DFT results

single Co adatom on Cu(111) with Ru in a quarter of its top layer
functional: r²SCAN+rVV10
remark: this method missed its lab check on metal adatoms; the slab's magnetism may be an artefact; the added element's arrangement is assumed
adsorption energy referenced to the isolated gas-phase atom (negative if bound): -3.521 eV